{"compound": "amorphous phase of In-Ga-Zn-O with 5:1:3 cation stoichiometry", "system": "O atom (bonded to 1 In and 3 Zn; 2.66 Å from the defect) at interstitial H (charge +1; as a hydroxyl; nearest metals Zn at 2.3 Å, In at 2.6 Å, In at 2.7 Å, In at 2.7 Å and Zn at 3.0 Å)", "method": "DFT (r2SCAN)", "remark": "not checked against measurements; a learned potential made the glass; without the cell's charged background, about 0.2 eV higher per unit of positive charge; with the core hole its sign may differ", "initial-state chemical shift of the O 1s binding energy from its mean in the defect-free film [eV]": 0.17, "defect-induced initial-state shift in the O 1s binding energy of the same atom [eV]": 0.06}